Simulation summary

Within r2SCAN, La2Pd3Zn4Sn [P-4m2] is found to have a K0 of 93 GPa.
Rh2ZrAl [P4/mmm] was studied in r2SCAN, where its optical reflectivity R at 450 nm equals 49 %, its optical reflectivity R at 550 nm equals 52 %, its optical reflectivity R at 633 nm equals 50 % and its optical reflectivity R at 650 nm equals 50 %.
FePCl8 [Pbcm] was studied in r²SCAN+U+rVV10, where its hole effective mass along the a axis equals 1.6 m₀.
Within r2SCAN, La2MgIn3 [Fmmm] is found to have a ⟨V_Bader⟩(La) of 26.5 Å³, a ⟨V_Bader⟩(Mg) of 10.6 Å³ and a ⟨V_Bader⟩(In) of 35.5 Å³.
Sr3Pt8Bi [R3m] was studied in r2SCAN, where its product of resistivity and electron mean free path along the least favourable axis equals 23.5 ×10⁻¹⁶ Ω m².
Zr2Co2Ga [C2/c] was studied in r2SCAN, where its Bader partial charge averaged over Zr sites equals 1.42 e, its Bader partial charge averaged over Co sites equals -1.13 e and its Bader partial charge averaged over Ga sites equals -0.58 e.
half-Heusler MgPdSb [F-43m] was studied in r2SCAN, where its elastic modulus c11 equals 127 GPa, its elastic modulus c12 equals 72.3 GPa and its elastic modulus c44 equals 35.3 GPa.
Within HSE06, Ti4Sn(PO4)6 [R-3] is found to have a calculated band gap of 3.94 eV.